Calculations on a neutral gallium-on-rhodium antisite in Mg2RhGa (P63/mmc) (32-atom cell) with rev-vdW-DF2 yield a DOS within ~0.4 eV of E_F of 0.414 states/eV per atom.
Calculations on the AgZn2AlSe4 (100) surface (I-42m) (14.4 Å film) with vdW-DF-cx (remark: doubtful: it includes the strain energy of another functional's geometry) yield a surface energy σ of 0.82 J m-2.
Calculations on a neutral Al-on-Hf antisite in Hf2CoAl3 (P63/mmc) (36-atom cell) with DFT-HSE06 yield a DOS within ~0.4 eV of E_F of 0.398 states/eV per atom, a spin polarization near the Fermi level of 8.97 %, a net spin magnetic moment per cell of 11.14 μB and a largest atomic spin magnetic moment of 1.692 μB.
Calculations on BaSr3Zn2 (C2/m) with PET-OMat-S (machine-learned potential) yield a bulk modulus B_0 of 15 GPa.
With HISS, we obtain for an iodine dopant on a sulfur site in LaCu2Bi2S2O4 (C2/m) (1 in 8) a DOS within ~0.4 eV of E_F of 0.187 states/eV per atom.
With TASK, we obtain for a molybdenum dopant on a cadmium site in hexagonal cadmium(II) selenide (1 in 18) (remark: doubtful) a net spin magnetic moment per cell of 0.042 μB and a largest atomic spin magnetic moment of 0.023 μB.
With r2SCAN+rVV10, we obtain for a neutral titanium monovacancy in CoTi2Si2 (P4/mbm) (30-atom cell, from the pure elements) a defect formation energy of 3.32 eV.
Calculations on ScNbRuRh (F-43m) with DFT-PBEsol (remark: without LO-TO splitting) yield a top zone-centre optical mode of 260 cm⁻¹.
With DFT-r2SCAN, we obtain for the (110) surface of MgSc2Ni (P4/mmm) (4.5 Å film) a DOS within ~0.2 eV of E_F of 0.948 states/eV per atom.
Calculations on S substituting for N (site 1 of 3) in HfZrCN (P3m1) (1 in 9) with r2SCAN+D3(BJ)-ATM yield a DOS within ~0.4 eV of E_F of 0.226 states/eV per atom.
With DFT-PBEsol, we obtain for a neutral platinum monovacancy (site 2 of 3) in Sc2Pt8As (P4/mmm) (33-atom cell, from the pure elements) a defect formation energy of 2.12 eV.
Calculations on a carbon dopant on a nitrogen site in V3PtN (Pm-3m) (1 in 7) with AM05 yield a DOS within ~0.4 eV of E_F of 0.926 states/eV per atom.